When lanthanum molybdenum sulfide (LaMo$_6$S$_8$) (R$\bar{3}$, #148) is calculated with DFT-r2SCAN, the total magnetic moment per atom is 0.00 μ_B/atom.

When KBa2CoO5 (I4/mcm) is calculated with r2SCAN+U, the formation energy per atom is -1.93 eV/atom.

When LiZnAlF$_6$ (P$\bar{3}$1c, #163) is calculated with DFT-r2SCAN, the V/N is 10.0 Å3/atom.

We ran r2SCANh on Li$_5$Ni$_3$O$_8$ (Cm, #8) and found that its formation energy per atom is -1.63 eV/atom.